{"formula": "Ba₃Ni₂", "sg": "P-6m2", "case": "element: Ni", "xc": "r2SCAN, with a core hole", "mean Ni 2p3/2 BE (with core hole) [eV]": 852.03, "site-to-site spread in Ni 2p3/2 binding energy (max − min) [eV]": 0.01}
{"formula": "MnFeNi6", "sg": "P4/mmm", "xc": "PBEsol", "phonon contribution to the resistivity at T = 300 K along the best-conducting axis [μΩ cm]": 2.79}
{"formula": "Sc₂WB₆", "sg": "P6₃/mmc", "xc": "r2SCAN", "calculated bandgap energy [eV]": 0.00}
{"formula": "(NO)(PF6)", "sg": "Pc", "xc": "BSE on r2SCAN", "O K-edge XLD [Mb]": 13.28, "Bethe-Salpeter exciton binding energy Eb of the first O 1s absorption peak [eV]": 8.1}